Simulation summary

Task: estimate the PBE result for NbWMo2 (space group Pm).
Answer: volume 16 Å³/atom

Q: What does PBE+U give for SrMn2F10 (space group Pc)?
A: The largest spin moment on one atom is 2.920 μB.

Task: estimate the PBE result for Al2 Eu1 Si2 (space group P-3m1) (+0.5% strain applied along the [0001] axis).
Answer: largest spin moment on one atom 6.502 μB, energy relative to the unstrained cell 0.099 meV/atom and uniaxial stress, positive in tension 0.420 GPa

Task: estimate the MACE-MPA-0 (machine-learned potential) result for As2 Ba2 Mn3 O2 (space group I-4m2) (-2% strain applied along the [110] axis).
Answer: energy relative to the unstrained cell 2.219 meV/atom and uniaxial stress, positive in tension -1.607 GPa

Task: estimate the LDA result for Fe2CoNi (space group P4/mmm) (-0.75% biaxial strain in the (001) plane).
Answer: magnetic moment 2.0 μB/atom

Q: What does r2SCAN give for Li6CoCl8 Suzuki phase (under biaxial strain of -0.8% in the (111) plane)?
A: The magnetic moment is 0.2 μB/atom.

Q: What does PBE give for N2 Nb1 Zr1 (space group P4/mmm) (biaxially strained by -3.6% in the (110) plane, cell otherwise fixed) (remark: without LO-TO splitting)?
A: The highest zone-center phonon is 628 cm-1.

Task: estimate the PBEsol result for Pb1 Si1 Sn2 (space group R3m).
Answer: volume 32 Å³/atom